Calculated properties

r2SCAN+rVV10 with HSE06 band edges run on hexagonal C (0001)/GeF2 (011) contact (remark: this method failed a lab check: a barrier's change between two metals on one substrate) finished: electron barrier = 2.26 eV, hole barrier = 2.88 eV
r2SCAN with HSE06 band edges run on Re3B/6H-SiC (0001) metal-semiconductor junction (remark: this method failed its lab check) finished: electron barrier = 0.81 eV, hole barrier = 2.10 eV
r2SCAN+rVV10 with HSE06 band edges run on Pt2Te3 (0001)/SiC (110) (F-43m) contact (remark: this method failed a lab check: a barrier's change between two metals on one substrate) finished: electron barrier = 0.46 eV, hole barrier = 1.76 eV
r2SCAN with hybrid band edges run on amorphous Sr0.7Ge0.3O1.3 on Si (remark: a learned potential made the glass; this method failed its lab check) finished: electron barrier = 0.93 eV, hole barrier = 3.112 eV
r2SCAN+rVV10 with HSE06 band edges run on NiMnSb (100)/MgRh2O4 (100) contact (remark: this method failed a lab check: a barrier's change between two metals on one substrate) finished: electron barrier = 1.34 eV, hole barrier = 1.78 eV
r2SCAN with hybrid band edges run on amorphous Be2Ta2O7 on GaN (remark: a learned potential made the glass; this method failed a lab check: barrier for electrons) finished: electron barrier = 1.564 eV
r2SCAN with hybrid band edges run on amorphous ScTaO4 on monolayer MoS2 (remark: a learned potential made the glass; this method failed its lab check) finished: electron barrier = 1.672 eV, hole barrier = 1.987 eV
r2SCAN with HSE06 band edges run on Y/AlSb (001) metal-semiconductor junction (remark: this method failed a lab check: a barrier's change between two contacts on one III–V crystal; this method failed a lab check: a barrier's change between two nitrides or other such compounds on Si or Ge) finished: electron barrier = 0.63 eV, hole barrier = 0.94 eV
r2SCAN+rVV10 with HSE06 band edges run on Pd4S (110)/AlSb (110) contact (remark: this method failed a lab check: a barrier's change between two metals on one substrate) finished: electron barrier = 1.02 eV, hole barrier = 0.53 eV
r2SCAN with hybrid band edges run on a-Er0.5Si0.5O1.27N0.32 on a ML MoS2 substrate (remark: a learned potential made the glass; this method failed its lab check; 4f levels left out) finished: electron barrier = 2.751 eV, hole barrier = 0.829 eV
r2SCAN with HSE06 band edges run on TaMoN/H-terminated diamond (100) metal-semiconductor junction (remark: this method failed its lab check) finished: electron barrier = 3.80 eV, hole barrier = 1.49 eV
r2SCAN with HSE06 band edges run on Ga/CdSe (10-10) metal-semiconductor junction (remark: this method failed a lab check: a barrier's change between two contacts on one III–V crystal; this method failed a lab check: a barrier's change between two nitrides or other such compounds on Si or Ge) finished: electron barrier = -0.18 eV, hole barrier = 1.59 eV
r2SCAN+rVV10 with HSE06 band edges run on MnAl (001)/CuSbS2 (001) contact (remark: this method failed a lab check: a barrier's change between two metals on one substrate) finished: electron barrier = 0.74 eV, hole barrier = 0.90 eV
r2SCAN+rVV10 with HSE06 band edges run on SrSn2As2 (0001)/Ba4Ta2O9 (0001) contact (remark: this method failed a lab check: a barrier's change between two metals on one substrate) finished: electron barrier = 4.44 eV, hole barrier = 1.16 eV
r2SCAN+rVV10 with HSE06 band edges run on Sn (100) on a Ca-terminated CaTiO3 (010) (orthorhombic perovskite structure) substrate finished: electron barrier = 0.83 eV
r2SCAN+rVV10 with HSE06 band edges run on Ti2CCl2/ML SnO (remark: this method failed a lab check: a barrier's change between two contacts, against spectra) finished: electron barrier = 2.646 eV, hole barrier = 1.342 eV
r2SCAN with HSE06 band edges run on Sc5Si3/Si (111) metal-semiconductor junction, with segregated Se (remark: this method failed its lab check) finished: electron barrier = 0.19 eV, hole barrier = 0.93 eV
r2SCAN with HSE06 band edges run on IrGe/InGaP2 (110) metal-semiconductor junction (remark: this method failed a lab check: a barrier's change between two contacts on one III–V crystal; this method failed a lab check: a barrier's change between two nitrides or other such compounds on Si or Ge) finished: electron barrier = 0.93 eV, hole barrier = 0.80 eV
hybrid DFT (HSE06) run on PdGe/Ge interface with PdGe(001) ∥ Ge(111) (remark: an idealized interface; the same calculation in r2SCAN failed its lab check) finished: electron barrier = 0.46 eV, hole barrier = 0.29 eV
r2SCAN+rVV10 with HSE06 band edges run on Al (111) on a LaAlO3 (10−14) (rhombohedral perovskite structure) substrate finished: electron barrier = 1.05 eV
r2SCAN+rVV10 with HSE06 band edges run on Sn (100) on a B2O3 (01−11) (trigonal boria structure) substrate finished: electron barrier = 3.04 eV
r2SCAN+rVV10 with HSE06 band edges run on Fm-3m ZrB12(110) on Fm-3m HfO2(110) (remark: this method failed a lab check: a barrier's change between two metals on one substrate) finished: electron barrier = 1.54 eV, hole barrier = 3.89 eV
r2SCAN+rVV10 with HSE06 band edges run on Al (111) on a BeO (10−10) (wurtzite structure) substrate finished: electron barrier = 4.51 eV
r2SCAN+rVV10 with HSE06 band edges run on monolayer ZrSe2 on graphite (remark: this method failed a lab check: a barrier's change between two contacts, against spectra) finished: electron barrier = 0.224 eV, hole barrier = 0.818 eV